Calculated properties

Compound	Symmetry	System	Theory	Remark	Surface energy γ [J/m^2]
RbCdAuS₂	Pcca, orthorhombic	(211) slab	DFT-r2SCAN	-	0.38
θ-CuAl2	I4/mcm	(321) surface	DFT-r2SCAN	-	1.27
BaGe₂P₂	P4₂mc, tetragonal	(001) slab	r²SCAN+rVV10	-	0.87
Sr₈Mn₂FeN₈	C2/m, monoclinic	(201) slab	DFT-r2SCAN	-	0.71
Bi₂O₂(SO₄)	C2/c, monoclinic	(201̄) slab	DFT-r2SCAN	-	0.48
Zr₃WN₆	Ia3̄, cubic	(111) slab	DFT-r2SCAN	-	1.19
Y₈VNi₇Bi₈	F4̄3m, cubic	(111) slab	DFT-r2SCAN	may be polar	1.26
Ag₄In₃Al(SeO₄)₈	C2/m, monoclinic	(311̄) slab	DFT-r2SCAN	-	0.39
potassium metatitanate (K₂TiO₃)	Cmcm, orthorhombic	(311) slab	r²SCAN+rVV10	-	0.67
SbPS4	P-1	(010) surface	r²SCAN+rVV10	-	0.13
Sn₂(BF₄)F₃	Pnma, orthorhombic	(100) slab	r²SCAN+rVV10	-	0.19
YbMn₂Sb₂	P3̄m1, trigonal	(101̄0) slab	DFT-r2SCAN	-	0.85
Y₃AgN	Imma, orthorhombic	(130) slab	DFT-r2SCAN	-	1.31
Bi₂Os₂O₇ pyrochlore	-	(110) slab	DFT-PBEsol	-	0.92
LuFe4B	P6/mmm	(11-22) surface	DFT-r2SCAN	-	2.30
Th₂HgPb₅	Pbam, orthorhombic	(001) slab	DFT-r2SCAN	-	0.64